Simulation summary

BaPbSn2O6 (P4/mmm)
functional: SevenNet-0 (machine-learned potential)
elastic tensor component C44: 71.77 GPa
Hill-averaged Poisson ratio: 0.269
longitudinal sound speed in the polycrystalline material: 5.617 km/s
polycrystalline shear wave velocity: 3.156 km/s
Debye temperature (elastic): 430.1 K

ScIn3O6 (R3)
functional: SevenNet-l3i5 (machine-learned potential)
elastic tensor component C44: 60.61 GPa
Hill-averaged Poisson ratio: 0.326
longitudinal sound speed in the polycrystalline material: 6.171 km/s
polycrystalline shear wave velocity: 3.133 km/s
Debye temperature (elastic): 445.4 K

ordered AlP0.5As0.5 (P-4m2)
functional: PET-OMAD-S+D3(BJ) (machine-learned potential)
elastic tensor component C44: 50.68 GPa
Hill-averaged Poisson ratio: 0.293
empirically estimated Vickers hardness: 5.763 GPa
longitudinal sound speed in the polycrystalline material: 6.436 km/s
polycrystalline shear wave velocity: 3.480 km/s
Debye temperature (elastic): 418.8 K

Nb5C2N3 (R-3m)
functional: PET-MAD-S 1.6 (machine-learned potential)
elastic tensor component C44: 137.1 GPa

ordered Cd0.2Zn0.8S (R3m)
functional: PET-OMAD-S (machine-learned potential)
elastic tensor component C44: 24.50 GPa
Hill-averaged Poisson ratio: 0.320
longitudinal sound speed in the polycrystalline material: 5.012 km/s
polycrystalline shear wave velocity: 2.577 km/s
Debye temperature (elastic): 315.2 K

ordered PdSi0.25Ge0.75 (I4mm)
functional: MACE-MPA-0 (machine-learned potential)
elastic tensor component C44: 44.23 GPa
Hill-averaged Poisson ratio: 0.364
longitudinal sound speed in the polycrystalline material: 4.165 km/s
polycrystalline shear wave velocity: 1.925 km/s
Debye temperature (elastic): 258.9 K

MgSnN2 (P3m1)
functional: DFT (PBE)
remark: doubtful
elastic tensor component C44: 48.52 GPa
Hill-averaged Poisson ratio: 0.287
longitudinal sound speed in the polycrystalline material: 6.191 km/s
polycrystalline shear wave velocity: 3.386 km/s
Debye temperature (elastic): 461.5 K

HfMoN2F2 (P-4m2)
functional: DFT (PBEsol)
elastic tensor component C44: 50.82 GPa
max. atomic spin moment ms: 1.597 Bohr magnetons
Hill-averaged Poisson ratio: 0.338
longitudinal sound speed in the polycrystalline material: 6.312 km/s
polycrystalline shear wave velocity: 3.124 km/s
Debye temperature (elastic): 472.7 K

PtCu2Al2 (R3m)
functional: SevenNet-l3i5 (machine-learned potential)
elastic tensor component C44: 48.75 GPa
Hill-averaged Poisson ratio: 0.354
longitudinal sound speed in the polycrystalline material: 4.909 km/s
polycrystalline shear wave velocity: 2.336 km/s
Debye temperature (elastic): 323.9 K

SrMgTe2 (P4/mmm)
functional: AM05
elastic tensor component C44: 16.31 GPa
Hill-averaged Poisson ratio: 0.250
longitudinal sound speed in the polycrystalline material: 3.801 km/s
polycrystalline shear wave velocity: 2.196 km/s
Debye temperature (elastic): 228.6 K

HfTiC (R3m)
functional: MACE-MPA-0 (machine-learned potential)
elastic tensor component C44: 37.14 GPa
Hill-averaged Poisson ratio: 0.309
longitudinal sound speed in the polycrystalline material: 5.031 km/s
polycrystalline shear wave velocity: 2.647 km/s
Debye temperature (elastic): 359.5 K

BiSbTe3 (R3m)
functional: DFT-LDA
elastic tensor component C44: 36.52 GPa